Crystal  Space group  System  Functional  Substitution energy [eV]
RuSrSi3  #107  silicon-site aluminum (Al_Si) (4-fold site), 1 in every 27 substituted  r2SCAN+D3(BJ)-ATM  0.17